Simulation summary

HSE06+D3 predicts that C8H12S4 [P-1, #2] (at 1.5 GPa) has a lattice constant a of 6.362 Å, a lattice constant b of 6.375 Å, a lattice constant c of 6.841 Å, a density of 1.619 g/cm³, a mean distance to the nearest neighbour of 1.246 Å and a shortest distance from S to its first shell of neighbours of 1.356 Å.